Computed values

Q: What does r²SCAN give for the Ti_Al–O_Ni pair with O off-center in NiAl (space group Pm-3m) (CsCl type structure, 108-site supercell) (remark: not checked against measurements; may include binding to the vacancy beside O; only an order of magnitude, with no vibrational entropy)?
A: The log10 of the equilibrium association constant K = [XY]/([X][Y]) in dilute solution at 100 °C (pair and free-solute concentrations per host atom) is 8.3 and the log10 of the equilibrium association constant K = [XY]/([X][Y]) in dilute solution at 400 °C (pair and free-solute concentrations per host atom) is 5.0.

Task: estimate the RPBE on rescaled r2SCAN geometries result for the substitutional-interstitial Mn-N pair (Mn on the Ir site) in Ir (space group Fm-3m) (108-site supercell) (remark: not checked against measurements; the functionals find different magnetic states; only an order of magnitude, with no vibrational entropy).
Answer: log10 of the equilibrium association constant K = [XY]/([X][Y]) in dilute solution at 100 °C (pair and free-solute concentrations per host atom) 8.8 and log10 of the equilibrium association constant K = [XY]/([X][Y]) in dilute solution at 400 °C (pair and free-solute concentrations per host atom) 5.2